Simulation summary

compound; system; theory; remark; result
SiO2/4H-SiC(1-100) interface; "C atom (bonded to 1 C at 1.34 Å and 3 Si at 1.96 to 1.99 Å; bonded to the added C; 0.2 Å into the 4H-SiC from the interface) at interstitial C (charge +1; spin moment 1 μB; 1.1 Å into the amorphous SiO2 from the interface) in a stack"; HSE06 ΔSCF; "atoms' shifts narrowly missed their lab check; one small model of the interface; the mean of any spin-split line; includes a wider rearrangement of the stack; atoms move off their sites"; C 1s core-level shift (CLS) referenced to the same atom in the defect-free cell 1.25 eV
α-cristobalite SiO2(101) with 4.9 Q³ silanols/nm²; "C atom (in C8H24N4O3Ta; bonded to 3 H and N; one of 7 alike) of the adsorbed product of the step O-Ta(NMe2)4* + O3 → O-Ta(NMe2)3(NMeCH2-OOOH)* (earlier: Ta(NMe2)5 binds at O-H and loses NMe2 as HNMe2), adsorption density 0.61 nm⁻²"; PBEsol ΔSCF on r2SCAN+rVV10 geometries; "not checked against measurements; the product may have lower forms"; core-level C 1s binding-energy shift relative to C bonded to 3 H and N in gaseous Ta(NMe2)5 0.37 eV
clean β-Si3N4(0001) surface; C atom (bonded to H, 2 C and Zr) of intact adsorbed ZrCp(NMe2)3, adsorption density 0.67 nm⁻²; HSE06 ΔSCF on r2SCAN+rVV10 geometries; "not checked against measurements; the surface is metastable, as it has a lower form; partly dissociated, with a bond stretched by over 18%"; C 1s core-level shift (CLS) vs. C bonded to H, 2 C and Zr in gas-phase ZrCp(NMe2)3 -0.71 eV
a-InGaZnO4 (6.9 OH/nm²); "C atom (in C2H7O3Sn; bonded to 3 H and O; one of 2 alike) of the adsorbed product of the step O-Sn(OMe)3* + H2O → O-Sn(OH)(OMe)2* + MeOH (earlier: Sn(OMe)4 monomer binds at O-H and loses OMe as MeOH), adsorption density 0.86 nm⁻²"; PBEsol ΔSCF on r2SCAN+rVV10 geometries; "not checked against measurements; one small patch, and a learned potential made the glass; the surface is metastable, as it has a lower form; the product may have lower forms"; core-level C 1s binding-energy shift (relative to C bonded to 3 H and O in gaseous Sn(OMe)4) -1.21 eV
HfO2(-111) (monoclinic, hydroxylated, 2.3 terminal OH nm⁻² + 2.3 bridging OH nm⁻²); "C atom (in C4H11O3Si; bonded to 2 H, O and C; one of 2 alike) of the adsorbed product of the step O-Si(OEt)3* + H2O → O-Si(OH)(OEt)2* + EtOH (earlier: Si(OEt)4 binds at O-H and loses OEt as EtOH), adsorption density 0.76 nm⁻²"; r2SCAN ΔSCF on r2SCAN+rVV10 geometries; "not checked against measurements; the product may have lower forms"; "ΔEB C 1s (ref. C bonded to 2 H, O and C in gaseous TEOS) -0.78 eV; initial-state part of the C 1s shift (relative to C bonded to 2 H, O and C in gaseous Si(OEt)4) 0.34 eV; final-state (screening) part of the C 1s shift (relative to C bonded to 2 H, O and C in gaseous Si(OEt)4) -1.12 eV"